Simulation summary

| Crystal | Symmetry | Theory | Calculated energy gap [eV] |
|---|---|---|---|
| Sc4Zr3S12 | P2/m | HSE06 | 1.63 |